| crystal | space group | case | measured | theory | remark | result |
|---|---|---|---|---|---|---|
| IrBa₂O₆ | Fm3̄m | - | - | DFT-LDA | doubtful: it includes the strain energy of another functional's geometry | ΔEf -1.95 eV/atom |
| Cu₂MgGeSe₄(100) surface | I4̄2m | film thickness 8.6 Å | - | r2SCAN meta-GGA | - | surface energy 0.86 J/m^2 |
| Pb2O3 | Pnma | (001) surface, 11.7 Å film | - | HISS | doubtful: the cells may differ in a second way, such as a distortion that only some of them made, so their differences needn't come from the stated change | computed smallest valence-to-conduction band gap at the same k-point 2.580 eV |
| SrCa2Ga | P4/mmm | (110) surface, 7.9 Å film | - | OFR2 | doubtful: it includes the strain energy of another functional's geometry | surface energy 0.52 J/m^2 |
| TiTa₄C₅(010) surface | Immm | film thickness 6.6 Å | - | MACE-MPA-0 (machine-learned potential) | - | surface energy 2.08 J/m^2 |
| SnPb₃S₂Se₂ | Cmmm | - | - | HSE06 hybrid DFT | - | computed maximum bandgap in the neighbourhood of the Fermi energy 0.219 eV; computed ε(lowest unoccupied) − ε(highest occupied) 0.219 eV |
| SnAg₄Se₅ | - | (001)-oriented film, t ≈ 8 Å, outermost Sn atoms replaced with Pb | - | SOGGA | - | computed energy band gap 0.00 eV |
| RuO3 | P6322 | P substituting for O, 1 in 18 | - | HSE03 | - | near-Fermi-level density of states (DOS, window half-width ≈ 0.4 eV) 0.339 states/eV per atom |
| NaGaBr4 | Pnma | neutral Ga-on-Na antisite, 24-atom cell | - | r2SCAN meta-GGA | - | mean outward relaxation of the nearest neighbours around the defect 0.094 Å; max. displacement of host atoms 0.140 Å |
| ScSr₂SbO₆ | C2/m | neutral Li interstitial (Liᵢ), 30-atom supercell, referenced to the pure elements | - | HSE06 hybrid DFT | doubtful: it includes the strain energy of another functional's geometry | defect formation energy 2.85 eV |
| CuGe | P6₃/mmc | neutral missing Ge atom (VGe), 32-atom supercell | - | HSE06 hybrid DFT | - | near-Fermi-level density of states (DOS, window half-width ≈ 0.4 eV) 0.271 states/eV per atom |
| Mg₂SSe(100) surface | Pmmn | film thickness 9.4 Å | - | DFT-LDA | - | E_vac − E_CBM 4.33 eV |
| MnSeTe | P3m1 | sheet, 2 layers | - | r²SCAN+rVV10 | - | cleavage energy 0.44 J/m^2 |
| Hf6Sb2As | P-62m | - | - | vdW-DF | doubtful: it includes the strain energy of another functional's geometry | ΔEf -0.36 eV/atom |
| Cd₄Se₃Te(112̄0) surface | R3m | film thickness 4.4 Å | - | HSE06 hybrid DFT | - | average nearest-neighbour interatomic distance 2.602 Å; vertical distance between the film's topmost and bottommost nuclei 3.045 Å; minimum distance between any two atoms 2.574 Å |
| LuRbPo₂ | R3̄m | - | - | DFT (PBEsol) | doubtful: it relaxed to a cell whose proportions differ from the given one's by over 8% | G_VRH 16.21 GPa; isotropic Young's modulus in the Voigt–Reuss–Hill (VRH) scheme 40.55 GPa; Voigt-Reuss-Hill Poisson ratio ν_VRH 0.251; polycrystalline longitudinal elastic wave velocity vl 2.546 km s⁻¹; transverse sound velocity vt of the polycrystalline aggregate 1.468 km s⁻¹; Debye temperature from elastic constants 145.0 K |
| SnPbS₂ | C2/m | - | SnPbS2 (Pnma): optical gap 1.05 eV | HSE06 hybrid DFT | - | computed energy band gap 0.27 eV |
| ZnSe₂ (zinc diselenide) | Fm3̄m | - | - | WC | - | near-Fermi-level density of states (DOS, window half-width ≈ 0.4 eV) 0.597 states/eV per atom |
| Ti3Ni13 | P-6m2 | - | - | r2SCAN meta-GGA | - | near-Fermi-level density of states (DOS, window half-width ≈ 0.4 eV) 0.783 states/eV per atom; spin polarisation near the Fermi level -51.66 %; maximum local spin moment 0.959 μ_B |
| PdSi (palladium monosilicide) | P4/nmm | - | - | r2SCAN meta-GGA | - | bulk modulus B 164 GPa |
| Ge3Si13 | P1 | neutral Si vacancy (site 2 of 7), 32-atom cell, Si-rich | - | r2SCAN meta-GGA | - | defect formation energy 3.66 eV |
| Mo₂Ta₂SSe₇ | Pm | - | - | HSE06+D3(BJ) | - | near-Fermi-level density of states (DOS, window half-width ≈ 0.4 eV) 0.351 states/eV per atom |
| Pd₄Sc₅Si₆ | C2/m | neutral O interstitial (Oᵢ), 30-atom supercell, referenced to the pure elements | - | r2SCAN meta-GGA | - | defect formation energy -3.05 eV |
| La₃PSe₂ | Immm | neutral missing La atom (VLa) (site 1 of 2), 30-atom supercell | - | r2SCAN meta-GGA | - | mean outward relaxation of the nearest neighbours around the defect 0.088 Å; max. displacement of host atoms 0.170 Å |
| Cr₅V(100) surface | Cmmm | film thickness 12.0 Å | - | TM | - | E_vac − EF 4.90 eV |
| TiCu₂Rb₂S₄ | P4₂/mcm | Zn-on-Cu substitution (ZnCu), on 1 of 8 sublattice sites | - | r2SCAN meta-GGA | - | total spin magnetic moment of the cell 1 μ_B; maximum local spin moment 0.365 μ_B |
| ZnPdLaGe₂ | I4̄m2 | - | - | r2SCAN meta-GGA | - | unit cell dimension a 4.266 Å; lattice parameter c 10.63 Å |
| Ag₆SiSO₈ | I4₁/amd | Ta-on-Ag substitution (TaAg) (5-fold site), on 1 of 12 sublattice sites | - | HSE06 hybrid DFT | - | computed ε(lowest unoccupied) − ε(highest occupied) 0.338 eV |
| CuO2 | R-3m | - | - | r²SCAN+D3(BJ) | - | unit cell dimension a 2.903 Å; lattice parameter c 11.93 Å; density 5.468 g/cm^3; average nearest-neighbour interatomic distance 1.919 Å; average layer-to-layer distance 3.976 Å |
| Al₂Mo₃C(001) surface | P4₁32 | film thickness 3.4 Å | - | HSE06 hybrid DFT | doubtful: it includes the strain energy of another functional's geometry | surface energy 2.65 J/m^2 |
| alpha-rhombohedral boron | - | - | B (phase not stated): band gap 1.55 eV (298 K) | PBE0 | - | computed maximum bandgap in the neighbourhood of the Fermi energy 2.716 eV; computed ε(lowest unoccupied) − ε(highest occupied) 2.716 eV |
| CsCl-type PtSc(110) surface | - | film thickness 11.5 Å | - | rev-vdW-DF2 | - | near-Fermi-level density of states (DOS, window half-width ≈ 0.2 eV) 0.598 states/eV per atom |